Computed values

When HfRu₅Al₄ (No. 123) is calculated with r2SCAN, the average Bader volume of Hf is 11.9 Å3, the average Bader volume of Ru is 21.4 Å3 and the average Bader volume of Al is 5.4 Å3.

When TlUCl₄ (No. 15) is calculated with r2SCAN+U, the energy above the convex hull is 99 meV/atom and the theoretical density is 5.23 g/cm³.

We ran r2SCAN on Zr₄SnSb₇ (No. 6) and found that its atomic volume is 24.2 A^3/atom.

When In5Se5Br (Pmn21) is calculated with r2SCAN+rVV10, the DOS-weighted average of E − E_VBM over occupied Br 4p states is -3.04 eV.

When RbPuSbO₆ (No. 74) is calculated with r2SCAN, the energy above the convex hull is 64 meV/atom, the cohesive energy of the solid is 4.75 eV atom⁻¹, the theoretical density is 6.04 g/cm³ and the formation energy E_f calculated with spin–orbit coupling (SOC) is -2.179 eV atom⁻¹.

We ran r2SCAN on Mg₂Pd₃Sb₂ (No. 160) (remark: metallic, and in good metals electrons carry most of the heat) and found that its B/G ratio is 3.25, its longitudinal acoustic velocity is 4.23 km/s, its speed of sound (transverse waves) is 1.98 km/s, its Debye velocity is 2.23 km/s, its Debye temperature (ΘD) is 249 K and its amorphous limit of the lattice thermal conductivity is 0.65 W/m-K.

When Sc2Pd3Sn2 (R3m) is calculated with r2SCAN, the ε″ (interband, 3 eV) is 12 and the ε″ (interband, 5 eV) is 10.

When La₈SiAs₅ (No. 82) is calculated with r2SCAN+rVV10, the incompressibility is 66 GPa.

When TiOsGe (No. 46) is calculated with r2SCAN, the g(EF) is 0.27 per eV per atom.

When MgCrF₆ (No. 148) is calculated with HSE06, the calculated smallest direct gap is 3.29 eV.

When TiCo₂Au (No. 123) is calculated with r2SCAN, the atomic volume is 13.2 A^3/atom.

When Nb3In (P4/mmm) is calculated with r2SCAN, the Drude plasma frequency is 3.88 eV, the Fermi-surface rms average of vF is 4.32 ×10⁵ m/s, the λ × ρ0 is 15.5 ×10⁻¹⁶ Ω m², the minimum plasma frequency is 3.44 eV, the maximum plasma frequency is 4.63 eV and the ρλ product along the best axis is 10.5 ×10⁻¹⁶ Ω m².